Calculated properties

Task: estimate the RPBE ΔSCF on r2SCAN+rVV10 geometries result for a surface Ru atom (bonded to H and 9 Ru; level with the adsorbate-free surface's top heavy atom; one of 4 alike) beside reacted H2Se (split into Se (on Ru) and 2 × H (on Ru)) on clean Ru(0001) surface (coverage 0.99 × 10¹⁴ cm⁻²) (remark: its lab check passed, but had no case like this; other products may be lower).
Answer: core-level Ru 3d5/2 binding energy (from the Fermi level, calibrated to one measured line) 279.69 eV and core-level Ru 3d5/2 binding-energy shift (relative to the substrate's own line) -0.30 eV